Task: estimate the r2SCAN meta-GGA result for hexagonal Au5Hf in P-62m.
Answer: ΔHf -0.31 eV/atom

Q: What does DFT (PBEsol) give for triclinic MoNb2O8 in P1 (under biaxial strain of +2.4% in the (001) plane, other dimensions fixed)?
A: The ε(0) is 23.5.

Q: What does DFT (PBEsol) give for trigonal Ca2SrBaO2Te2 in P3m1 ((0001)-plane biaxial strain: +1.2%)?
A: The calculated energy gap is 1.92 eV.

Q: What does r2SCAN meta-GGA give for trigonal Al4InBP6 in P3m1?
A: The atomic volume is 19.9 A^3/atom.

Q: What does HSE06+D3(BJ) give for orthorhombic SiS2 in Ibam (-2.25% uniaxial strain along [010])?
A: The calculated energy gap is 3.89 eV.

Task: estimate the PBE0-1/3 result for monoclinic Sb2SO6 in C2/c ((010)-plane biaxial strain: -2.25%).
Answer: calculated lowest direct band-gap energy E_dir 5.808 eV

Task: estimate the HSE06 hybrid DFT result for trigonal Al2Cu3ScO6 in P-3m1.
Answer: calculated lowest direct band-gap energy E_dir 3.510 eV

Q: What does HSE06 hybrid DFT give for tetragonal Ru2HfAs2 in I4/mmm (with the lattice vectors of HfRu2P2)?
A: The calculated energy gap is 0.00 eV.